Calculated properties

Q: What does rVV10 give for ordered In0.25Ga0.75P in R3m, no. 160 (remark: doubtful: it includes the strain energy of another functional's geometry)?
A: The formation energy per atom is -0.34 eV per atom.